DFT results

| Formula | Case | Method | Remark | Result |
|---|---|---|---|---|
| slab model of the monoclinic HfO2 (-111) surface (P21/c, free-standing, 5 cation layers) | with 1 × (O replaced by 2 F) on each face per 44 Å² cell | r2SCAN+rVV10 | the same calculation in HSE06 missed its lab check; the k-mesh can miss a band edge | ionization energy (IE) from the bulk VBM to the mean vacuum level of the two faces 7.40 eV |
| slab model of the monoclinic ZrO2 (011) surface (P21/c, free-standing, 8 cation layers) | with 1 × (O added as a peroxide) on each face per 38 Å² cell | HSE06 on r2SCAN+rVV10 geometries | not checked against measurements; the k-mesh can miss a band edge | average ionization potential of the two surfaces 7.71 eV; electron affinity averaged over both surfaces 2.65 eV; calculated energy gap (counting any surface states) 5.1 eV |